DFT results

* 4H-silicon carbide, beryllium at the carbon position (BeC), 4H polytype, charge +3, spin 1/2, on the quasi-cubic site of C, about C1 symmetry, nucleus: Si with 3 C at 1.82 to 1.89 Å and 1 Be at 2.24 Å, 3.4 Å from the atom with the most spin: PBEsol on HSE06 geometries (remark: the isotropic part lacks core polarization) Fermi-contact hyperfine coupling a for silicon-29 -102 MHz, ²⁹Si anisotropic HFCC A_aniso (A∥ = A_iso + 2A_aniso) -22.8 MHz
* silicon-I, gold–gallium complex (AuSi–GaSi), charge 0, spin 1, about C3v symmetry, nucleus: Si with 4 Si at 2.35 to 2.36 Å, 7.72 Å from the atom with the most spin, mean of 6 alike: HSE06 (remark: the ground state is unsure; the isotropic part lacks core polarization) Fermi-contact hyperfine coupling a for silicon-29 -3.02 MHz, ²⁹Si anisotropic HFCC A_aniso (A∥ = A_iso + 2A_aniso) -0.95 MHz